First-principles data

DFT-PBEsol run on chalcopyrite zinc germanium phosphide, Si atom occupying a P lattice site (Si_P), 1/16 substitution (remark: doubtful) finished: net spin moment of the cell = 0.201 μB, largest spin moment on one atom = 0.043 μB
DFT-r2SCAN run on Ni-Cu-Al compound NiCu5Al4 (space group P3m1), Sn atom occupying an Al lattice site (Sn_Al) (site 1 of 4), 25% Sn doping (remark: doubtful) finished: net spin moment of the cell = 0.534 μB, largest spin moment on one atom = 0.610 μB
r2SCAN+rVV10 run on B1 yttrium nitride, Ru atom occupying an Y lattice site (Ru_Y), 6.25% Ru doping finished: net spin moment of the cell = 1 μB, largest spin moment on one atom = 0.613 μB
DFT-r2SCAN run on O8SiSn6 (space group I-4m2), W atom occupying a Sn lattice site (W_Sn), 1/12 substitution (remark: doubtful: the moment doesn't fit the electron count, so bands are partly filled on this k-mesh) finished: net spin moment of the cell = 3.111 μB, largest spin moment on one atom = 1.221 μB
BEEF-vdW run on rutile SnO2 (space group P42/mnm), Ru substituting for Sn, 1 in 8 finished: net spin moment of the cell = 2 μB, largest spin moment on one atom = 1.444 μB
DFT-PBEsol run on wurtzite indium arsenide (space group P63mc), Na atom occupying an In lattice site (Na_In), 1/18 substitution (remark: doubtful: the moment doesn't fit the electron count, so bands are partly filled on this k-mesh) finished: net spin moment of the cell = 0.704 μB, largest spin moment on one atom = 0.099 μB
DFT-PBEsol run on AgCdAlTe3 (space group Cm), Ga substituting for Cd, 1 in 6 (remark: doubtful) finished: net spin moment of the cell = 0.308 μB, largest spin moment on one atom = 0.056 μB
DFT-PBEsol run on fluorite ceria, Re atom occupying a Ce lattice site (Re_Ce), 1/16 substitution finished: net spin moment of the cell = 3 μB, largest spin moment on one atom = 0.379 μB
rVV10 run on strontium bismuth selenide (Sr3Bi2Se6) (space group R-3m), neutral Se vacancy (V_Se) (next to 6 Sr), supercell of 33 atoms (remark: doubtful) finished: net spin moment of the cell = 0.250 μB, largest spin moment on one atom = 0.010 μB
DFT-r2SCAN run on Mg5ZnO6 (space group R32), N substituting for O (site 1 of 3), 1 in 24 finished: net spin moment of the cell = 1 μB, largest spin moment on one atom = 0.660 μB
DFT-r2SCAN run on FeO8RbS2 (space group P-3), neutral O vacancy (V_O) (2-fold site), supercell of 36 atoms (remark: not the ground state) finished: net spin moment of the cell = 15 μB, largest spin moment on one atom = 4.072 μB
DFT-r2SCAN run on CN (space group Pnnm), Ga atom occupying a C lattice site (Ga_C), 1/32 substitution finished: net spin moment of the cell = 1 μB, largest spin moment on one atom = 0.158 μB
HSE12s run on barium manganese sulfide (Ba3Mn2S6) (space group Fmmm), K atom occupying a Ba lattice site (K_Ba) (8-fold site), 1/9 substitution finished: net spin moment of the cell = 23.83 μB, largest spin moment on one atom = 4.083 μB
DFT-PBEsol run on barium tungsten oxide (Ba2WO5) (space group Pnma), Ca atom occupying a W lattice site (Ca_W), 1/4 substitution finished: net spin moment of the cell = 2 μB, largest spin moment on one atom = 0.420 μB
r2SCAN+D3(BJ) run on zirconium tin sulfide (ZrSn3S8) (space group P3m1), In atom occupying a Sn lattice site (In_Sn) (site 1 of 3), 1/9 substitution finished: net spin moment of the cell = 1 μB, largest spin moment on one atom = 0.124 μB
SOGGA run on potassium tantalum niobium oxide (K2TaNbO6) (space group Cm), neutral K vacancy (V_K) (site 1 of 2), supercell of 30 atoms (remark: doubtful) finished: net spin moment of the cell = 0.387 μB, largest spin moment on one atom = 0.029 μB
DFT-r2SCAN run on strontium titanium oxide (Sr4Ti4O11) (space group Pmm2), neutral O vacancy (V_O) (site 5 of 5), supercell of 38 atoms (remark: doubtful) finished: net spin moment of the cell = 3.866 μB
DFT-PBEsol run on Ba2AgCuTe2F2 (space group P-4m2), neutral F vacancy (site 2 of 2), 32-atom cell finished: net spin moment of the cell = 1 μB, largest spin moment on one atom = 0.034 μB
DFT-PBEsol run on AlIn6P5Sb2 (space group R3m), S atom occupying a P lattice site (S_P) (site 2 of 5), 20% S doping (remark: doubtful) finished: net spin moment of the cell = 0.102 μB, largest spin moment on one atom = 0.034 μB
v2-sregTM run on Ba3N2NiO (space group P4/mmm), P atom occupying a N lattice site (P_N), 1/8 substitution finished: net spin moment of the cell = 7.954 μB, largest spin moment on one atom = 0.999 μB
DFT (LDA) run on magnesium gallium mercury telluride (Mg2GaHg5Te8) (space group I-42m), dopants far apart (remark: doubtful) finished: net spin moment of the cell = 0.194 μB, largest spin moment on one atom = 0.039 μB
DFT-r2SCAN run on nickel bismuth platinum oxide (NiBi2PtO6) (space group R3), neutral O vacancy (V_O) (2-fold site), supercell of 30 atoms finished: net spin moment of the cell = 6 μB, largest spin moment on one atom = 1.624 μB
N12 run on Sr4IrO6 (space group R-3c), Ag substituting for Ir, 1 in 4 finished: net spin moment of the cell = 6 μB, largest spin moment on one atom = 0.808 μB
r2SCAN+rVV10 run on LiBaOH (space group P4/nmm), Zn substituting for Li, 1 in 8 (remark: doubtful: the moment doesn't fit the electron count, so bands are partly filled on this k-mesh) finished: net spin moment of the cell = 0.852 μB, largest spin moment on one atom = 0.092 μB
DFT-HSE06 run on Co-In compound Co2In3 (space group P-3m1), neutral In self-interstitial (In_i), supercell of 30 atoms (remark: doubtful) finished: net spin moment of the cell = 17.46 μB
DFT-r2SCAN run on L12 Rh3Ta, Cr atom occupying a Rh lattice site (Cr_Rh), 1/24 substitution (remark: doubtful) finished: net spin moment of the cell = 2.64 μB
optB88-vdW run on Cd2Al7GeAs8S2 (space group Cm), far pair (remark: doubtful) finished: net spin moment of the cell = 0.006 μB
r2SCAN+D3(BJ) run on SrAgP (space group P63/mmc), Ge substituting for P, 1 in 8 (remark: doubtful: the moment doesn't fit the electron count, so bands are partly filled on this k-mesh) finished: net spin moment of the cell = 0.551 μB, largest spin moment on one atom = 0.089 μB
DFT-r2SCAN run on scheelite lutetium phosphate, neutral Lu vacancy (V_Lu), supercell of 24 atoms finished: net spin moment of the cell = 3 μB, largest spin moment on one atom = 0.360 μB
N12 run on Ni2Mn3O8 (space group C2/m), Cu substituting for Ni, 1 in 8 finished: net spin moment of the cell = 21 μB, largest spin moment on one atom = 2.567 μB
DFT (LDA) run on Ga2N8Si3Zn3 (space group Cmm2), Al atom occupying a Zn lattice site (Al_Zn) (4-fold site), 1/6 substitution (remark: doubtful) finished: net spin moment of the cell = 0.000 μB, largest spin moment on one atom = 0.000 μB
DFT-HSE06 run on zirconium manganese sulfide (Zr6MnS2) (space group P31m), neutral Mn on the S site (Mn_S), supercell of 27 atoms (remark: doubtful) finished: net spin moment of the cell = 10.09 μB